First-principles data

compound  symmetry  system  method  remark  result
cubic niobium nitride  Fm-3m, #225  [1-10] shear on (110) at fixed hydrostatic p = 4 GPa, other σij relaxed, σ and ε taken with respect to the unsheared state at p  r2SCAN meta-GGA  in r2SCAN the structure is unstable, or nearly so, even before it's strained  strain along the plane normal under 21% shear 11.0 %
clean Ta(110)  -  Ga atom (in C2H5Ga; bonded to C, and to 3 Ta of the surface) of reacted GaEt3 (split into C2H5Ga (on Ta), C2H5 (on Ta), C2H4 (on Ta) and H (on Ta)), areal coverage of 0.81 per square nanometer  r²SCAN ΔSCF on r²SCAN+rVV10 geometries  its lab check passed, but had no case like this; its calibration, in a metal, may not carry over; other products may be lower  Ga 2p3/2 core-level binding energy relative to EF (calibrated against one experimental peak) 1115.89 eV
substitutional N_O defect at the (010) 180° domain wall of Pca2_1 HfO2  -  with the tetragonal pattern kept and the polar layers in register, at -1% biaxial strain across the polar axis, charge -1, defect at (0.25, 0.25, 0.25) of the non-polar parent's cell, 4-fold O site, one defect per 53 Å² of wall, wall moving with oxygen staying in its cation tetrahedron  LDA on r²SCAN+rVV10 geometries  not checked against measurements; uncorrected for its images' field, which can attract the wall; may be far too low, as this method favours a form midway through the step  ΔE‡ of the domain-wall step through the defect, easier direction 0.162 eV; Eb (wall step through the defect, harder direction) 0.399 eV
V-substituted β-Ga2O3 (C2/m, V on Ga sites, V/(V+Ga) = 4.17 at.%, 1.6×10²¹ cm⁻³)  -  uncharged dopants in a regular array, each next to 6 oxygen atoms, r2SCAN lattice as before doping, mirror-only site symmetry, SOC ignored  r2SCAN meta-GGA  not checked against measurements; one dopant per cell can't show mixed charge states  free-carrier-to-dopant ratio n_free/N_dop (carriers in host bands) 0.00
Zn diffusion along the coincidence interface of Cu(111) with β-Si3N4(0001)  -  lattices matched 9:1 by surface cells, in-plane rotation 0°, Si3N4 lattice strained to fit by -0.3% and -0.3%  DFT (PBEsol)  the same calculation in r2SCAN missed its lab check; an idealized interface  total activation energy for diffusion along [-101] 1.79 eV; total activation energy for diffusion along [1-21] 1.79 eV
a single Bi adatom on Cu(110)  -  -  r²SCAN+rVV10  -  shortest distance to an Cu atom at the most stable adsorption site 2.68 angstrom; perpendicular height over the clean surface's highest atom, in the most favorable site 1.55 angstrom; Bader charge at the lowest-energy site 0.04 e; absolute value of the Hirshfeld-projected spin moment on the adatom, most stable site 0.00 μ_B
one Bi adatom at the triangular-microfaceted B step of the Ti(0001) surface  -  -  RPBE  -  step attachment energy at the ascending step edge, relative to the terrace (negative if bound to the step) -0.410 eV
interstitial Co in OSG (SiCOH) (a quarter of bridging linkages CH2)  -  defect charge 0, ensemble average over cells  r2SCAN meta-GGA  the glass is a bond-switching model; an electronic state is unsure  Bader charge of Co at the transition state of migration 0.62 e; total magnetisation at the diffusion saddle point 3 μ_B; NN distance of Co (migration transition state, TS) 1.51 angstrom; strain energy of the amorphous host at the migration saddle point 3.09 eV
exit-channel complex of the gas-phase Nb(CH3)F4 + Al(CH3)3 → Nb(CH3)2F3 + Al(CH3)2F ligand exchange  -  total electron spin 0  ωB97X-D3(BJ)  -  entropy with respect to the infinitely separated reactants (298 K, 1 bar) -194.3 J/(mol K); r_F–Al (extra reactant–reactant bond) 1.84 angstrom; order of the additional fluorine-aluminum bond between the two reacting species from Mayer analysis 0.53; net Hirshfeld charge on the first reactant moiety -0.03 e
Si4O5N2 on (001) silicon  -  added O atom (bonded to 2 Si at 1.64 to 1.68 Å with an angle of 147°; at the interface) at a Si dangling bond (backed by three Si, a model of the Pb1 centre) with added O (charge +1; 0.5 Å into the Si from the interface) in a stack  HSE06 hybrid DFT  one small model of the interface  IAO-derived net atomic charge q(O) in the ground state -0.88 e
the reaction MoCl4* → MoCl3* + Cl* on Si-terminated Mo3Si(110) precovered with 5.9 I per nm²  -  1.35 nm² cell  RPBE//rev-vdW-DF2  it binds differently on the clean surface  ETS(covered) − ETS(clean), both relative to the gas phase 3.16 eV
SiHF/Ir(100)  -  -  RPBE//rev-vdW-DF2  the same calculation in rev-vdW-DF2 missed its lab check  reaction energy to form it from the gases HF, SiH4 and H2 -2.59 eV
diamond(100)-(2×1) with each dimer atom capped by one H  -  etch step (*C)2(*CH)CH + H2O(g) → (*C)2(*CH)C(OH) + H2(g) (H2O replacing H), supercell cross-section 1.01 nm²  RPBE//r²SCAN+rVV10  r2SCAN+rVV10 missed its lab check on barriers  forward barrier from the adsorbed state 4.35 eV; TS energy relative to isolated reactants 4.41 eV; Ea,rev (from adsorbed products) 3.33 eV; effective activation energy Ea,eff (largest rise from any state to any subsequent state, desorption included) 4.41 eV
TiSi2 (Strukturbericht C54), (113) twin boundary, Mn on Si site  -  0.72 nm² of boundary area per solute atom, cell axes in order of increasing length a, b, c  r2SCAN meta-GGA  not checked against measurements; the fracture surfaces are metastable; may depend strongly on the coverage  Rice-Wang change in cleavage work per impurity atom (negative when embrittling), impurity left in place on cleavage 0.27 eV; change in the Griffith work of interfacial separation due to the solute (solute left at the site where cleavage finds it) 0.06 J m-2; ΔE_seg,surf vs substitutional site in bulk TiSi2, as-cleaved solute position, negative if bound -1.43 eV
amorphous oxide with a metal composition of In:Ga:Zn = 1:4:1  -  Zn atom (bonded to 4 O; 3.77 Å from the defect) at an O vacancy (charge 0; the missing O was bonded to 1 In and 2 Ga; nearest metals Ga at 1.8 Å, In at 1.8 Å, Ga at 2.6 Å, Ga at 3.3 Å and Ga at 3.3 Å)  r2SCAN meta-GGA  such values missed their lab check; a learned potential made the glass  QCC C_Q for Zn-67 26.1 MHz; ηQ 0.50
product-complex minimum on the gas-phase potential energy surface for the protolysis ZrH2Cl2 + H2 → ZrH3Cl + HCl  -  total electron spin 0  PW6B95-D3(BJ)//ωB97X-D3(BJ)  not checked against measurements  enthalpy at 298 K with respect to the infinitely separated reactants 179.6 kJ mol⁻¹
amorphous Si3N4 with 4.3 F and 4.3 NH per nm²  -  etch step (*N)2SiF2 + Cl(g) → (*N)SiClF2 + *N• (Cl• breaking the Si-N back bond, from the Si side; once the site has reacted with 1 HF), at a site where one Si atom starts bonded to F at 1.58, F at 1.58, N at 1.73, N at 1.74 Å, 1.16 nm² cell  r²SCAN+rVV10  this method missed its lab check on barriers; a barrierless path may exist; a higher saddle may lie on the way; a lower path may exist; any barrier to the etchant's arrival is left out; its edge-sharing tetrahedra may be unusually reactive; one patch of a glass that a learned potential made; one site of one small amorphous model; semilocal DFT tends to lower or remove radicals' barriers; the product is barely a minimum; the saddle covers only a later part of the step; the saddle covers only part of the step; the surface is metastable, as it has a lower form  reverse barrier 0.00 eV
cleavage of the Si–O bond by aqueous HF2⁻ in the SiF3-OSi(OH)3 cluster model of SiO2  -  associative pathway, 4 additional explicit waters, etchant concentration 1 mol/L  PBE0-D3(BJ)/SMD//B3LYP-D4  this method missed its lab check; in ωB97M-V/SMD it lies below a neighboring minimum, so is no barrier from that side  Gibbs energy of activation for TS1 measured from the separated reactants (Si-F formation and H transfer, 25 °C) 4.8 kJ mol⁻¹; ΔG‡ for H transfer via TS3 measured from the separated reactants at 25 °C -34.6 kJ mol⁻¹
ferroelectric orthorhombic hafnium oxide  -  Zr–Zr defect pair (Zr_{Hf}–Zr_{Hf}), charge -1, spin 1/2, about C1 symmetry, nucleus: Hf with 7 O at 2.04 to 2.27 Å, 3.52 Å from the atom with the most spin  DD-PBE0 on HSE06 geometries  the electron may be partly the host's own  Voronoi spin population of the atom 0.002 electrons
the reaction NbBr5* → NbBr4* + Br* on Si-terminated NbSi2(10-12) precovered with 6.5 CH3 per nm²  -  1.53 nm² cell  RPBE//rev-vdW-DF2  the barrier may be far too high, as the path may not begin at the reactant's lowest pose; the surface itself rearranges; the layer rearranges into a higher form than its reference, and a lower one may exist; may include a further rebuilding of the surface; any barrier to entering the layer is left out; only an estimate, as no saddle converged  saddle-point energy with respect to the gaseous reactant 3.02 eV
hexagonal La2O3  P-3m1  Zr on La's site next to a vacancy of O, charge -2, spin 3/2, on the O site with 4 La at a mean 2.39 Å, about C3v symmetry, nucleus: Zr with 3 O at 2.06 Å, part of the defect, 3.42 Å from the atom with the most spin  r²SCAN on HSE06 geometries  not checked against measurements  CQ(⁹¹Zr) -88.8 MHz
(0001) surface of ruthenium with every fcc hollow occupied by one hydrogen atom  -  O atom (in a molecule with no bond to the surface; bonded to C and Hf; O-C 1.39 Å, O-Hf 1.90 Å) of intact adsorbed Hf(OMe)4, areal coverage of 0.99 per square nanometer  r²SCAN ΔSCF on r²SCAN+rVV10 geometries  not checked against measurements; the hole is probably overscreened in this small cell  core-level O 1s binding-energy shift (relative to O bonded to C and Hf in gaseous Hf(OMe)4, after adding the adsorbate-free surface's work function) 0.44 eV; final-state (screening) part of the O 1s shift (relative to O bonded to C and Hf in gaseous Hf(OMe)4, after adding the adsorbate-free surface's work function) -0.64 eV
aqueous conversion of [WO3(C3H4O3)]²⁻ (distorted trigonal bipyramidal, singlet, ligand bound by 1 alcohol O and 1 carboxyl O) to [WO3(C3H4O3)(H2O)]²⁻ (octahedral, singlet, ligand bound by 1 alcohol O and 1 carboxyl O)  -  balanced by liquid water; ligand, in any protonation state: L-lactate  LC-ωPBE-D3(BJ)/SMD//B3LYP-D4 with no outer waters  not checked against measurements  ΔG⦵ at 25 °C 24.8 kJ mol⁻¹
amorphous oxide with a metal composition of In:Ga:Zn = 2:1:2  -  Zn atom (bonded to 4 O; 2.87 Å from the defect) at interstitial H (charge -1; as H on metal; nearest metals In at 1.8 Å, In at 2.2 Å, Ga at 2.7 Å, Zn at 2.8 Å and Ga at 2.9 Å)  r2SCAN meta-GGA  such values missed their lab check; a learned potential made the glass; usually not the lowest form at this charge  QCC C_Q for Zn-67 15.5 MHz; ηQ 0.71
cation-codoped polar orthorhombic ZrO2 containing Ca (3.12% of cation sites) and W (3.12% of cation sites)  -  unstressed, disorder represented by a single Zr30CaWO64 quasirandom cell  r²SCAN+rVV10  -  average effective coordination number of O 3.3; mean bond length around O 2.135 angstrom
m-zirconia  -  Si–Ti defect pair (Si_{Zr}–Ti_{Zr}), charge +1, spin 1/2, about C1 symmetry, nucleus: Ti with 6 O at 1.81 to 2.29 Å, part of the defect, 4.85 Å from the atom with the most spin  r²SCAN on HSE06 geometries  a lower, rearranged state exists  Voronoi spin population of the atom 0.000 electrons
SiF4 adsorbed on Si-terminated MnP-type RhSi(011) (axes b < a < c) precovered with 15.2 Si per nm²  -  1.58 nm² cell  rev-vdW-DF2  this method missed its lab check on clean surfaces  E_ads (negative if bound) -0.25 eV; ΔΔE_ads vs. clean surface (positive = weaker binding) -0.01 eV
amorphous oxide with a metal composition of In:Ga:Zn = 3:2:1  -  O atom (bonded to 3 In and 1 Ga; 3.69 Å from the defect) at interstitial H (charge -1; as H on metal; nearest metals In at 1.8 Å, Ga at 2.0 Å, Zn at 2.0 Å, Ga at 2.8 Å and Ga at 3.1 Å)  LAK on r²SCAN geometries  such values missed their lab check; a learned potential made the glass; usually not the lowest form at this charge  ¹⁷O quadrupole coupling constant (C_Q) -2.95 MHz
alpha-quartz silica  P3221, #154  Mg–K defect pair (Mg_{Si}–K_{i}), charge 0, spin 1/2, about C1 symmetry, nucleus: Mg with 4 O at 1.82 to 2.03 Å, part of the defect, 1.88 Å from the atom with the most spin  DD-PBE0 on HSE06 geometries  HSE06, which gave the structure, may spread the hole too far  CQ(²⁵Mg) 20.7 MHz; Voronoi spin population of the atom -0.009 electrons
amorphous In-Ga mixed oxide with a molar In-to-Ga ratio of 1:5  -  Ga atom (bonded to 5 O; to 4 O without the defect; 3.28 Å from the defect) at an O vacancy (charge +2; the missing O was bonded to 3 Ga; nearest metals Ga at 1.7 Å, Ga at 2.1 Å, Ga at 2.2 Å, Ga at 2.5 Å and Ga at 3.3 Å)  r2SCAN meta-GGA  such values missed their lab check; a learned potential made the glass  ⁷¹Ga quadrupole coupling constant (C_Q) 14.0 MHz; ηQ 0.83
Ta(CH3O)5(NH2)(ads) → Ta(CH3O)5(NH)(ads) + H(ads) on ε-TaN(10-11) (N termination)  -  -  r²SCAN+rVV10//rev-vdW-DF2  this method puts whole depositions too far uphill  surface reaction energy ΔE, each adsorbate in its own cell -1.77 eV
gaseous Sb(vinyl)  -  name: vinylantimony  binary-encounter-Bethe (BEB) theory on G0W0 levels//ωB97X-D3(BJ)  not checked against measurements  electron kinetic energy at the ionisation cross-section peak (E_peak) 58 eV